{"formula": "ZrW2TiSi4", "sg": "Pmm2", "xc": "r2SCAN", "remark": "doubtful: it includes the strain energy of another functional's geometry", "enthalpy of formation [eV/atom]": -0.2}